DFT results

We ran DFT-r2SCAN on AsFeGa$_{2}$S$_{3}$ (Cm) (remark: not the ground state) and found that its average distance from the Fe site to its 4 nearest neighbors is 2.335 angstrom.